Computed values

At the r2SCAN level, Ac1 Nb1 O4 [P2/c, no. 13] shows a Wulff-shape surface energy Σγ_hkl A_hkl/ΣA_hkl of 0.73 J/m2, a percentage of total facet area from the dominant form in the equilibrium morphology of 40 %, a flatness of the crystal's equilibrium form of 1.1, a particle elongation (Gibbs–Wulff construction) of 1.47, an equilibrium crystal shape (ECS) sphericity Ψ of 0.88 and an E_f of a 5 nm nanoparticle of -3.319 eV/atom.

At the r2SCAN level, Al4 Co2 Mn1 [R-3m, no. 166] shows a ΔE_f of -0.41 eV/atom.